{"compound": "YGeTe3", "space_group": "R-3", "method": "r2SCAN", "bulk modulus [GPa]": 16}
{"compound": "ScMgTmCS2", "space_group": "P3m1", "method": "r2SCAN", "bulk modulus [GPa]": 110}
{"compound": "SrB2O3F2", "space_group": "P2_1/c", "method": "r2SCAN", "bulk modulus [GPa]": 96}
{"compound": "VZrGe", "space_group": "P4/nmm", "method": "r2SCAN", "bulk modulus [GPa]": 138}
{"compound": "GaPtBa", "space_group": "P-6m2", "method": "r2SCAN", "bulk modulus [GPa]": 60}
{"compound": "Pt2Ta", "space_group": "Pnma", "method": "r2SCAN", "bulk modulus [GPa]": 262}
{"compound": "gamma-AlTi", "space_group": "P4/mmm", "method": "r2SCAN", "bulk modulus [GPa]": 115, "expt.": "AlTi (γ, P4/mmm): bulk modulus = 110 GPa (298 K)"}
{"compound": "AlBi2YCa5BaO6", "space_group": "Cmcm", "method": "r2SCAN", "bulk modulus [GPa]": 50}